PBEsol+DMFT at 600 K with a fixed double counting, paramagnetic gives Ta2FeSi2 in Immm (double counting: fixed, kelvin: 600) a DMFT-calculated electronic gap of the paramagnet of 0.0 eV, an effective mass enhancement from dynamical mean-field theory of 1.4, a Sommerfeld constant per formula unit calculated within DMFT of 12.7 mJ/(mol K²), a largest persistent on-site moment along one axis in the paramagnetic DMFT solution of 0.5 μB and a largest instantaneous local magnetic moment along one axis from DMFT of 1.75 μB.

r2SCAN+rVV10 predicts that thallium triiodide in Pmma has a density of 5.98 g/cc and a crystal binding energy relative to isolated atoms of 1.98 eV/atom.

r2SCAN meta-GGA predicts that LiV2F6 in P42/mnm has a magnetization M of 0.56 μB/atom.

r2SCAN meta-GGA predicts that Zr2CoAs in P21/m has a density of 7.47 g/cc, a crystal binding energy relative to isolated atoms of 5.56 eV/atom and a total density of states (TDOS) at EF of 0.65 per eV per atom.

r2SCAN+rVV10 predicts that TiTaCS2 in P3m1 has a density of 6.60 g/cc, an energy relative to competing phases of 131 meV/atom, a crystal binding energy relative to isolated atoms of 6.55 eV/atom and a total density of states (TDOS) at EF of 0.47 per eV per atom.

r2SCAN meta-GGA predicts that YCo4B in P6/mmm (treated as non-magnetic) has a Young's modulus of 209 GPa.

GGA-PBEsol gives ZrGeSi in Cmcm a computed bandgap of 0.00 eV.

GGA-PBE gives trigonal Se in P3121 an E_form of 0.00 eV/atom. In experiments on Se (amorphous, vitreous), the formation enthalpy is 5 kJ/mol (298 K).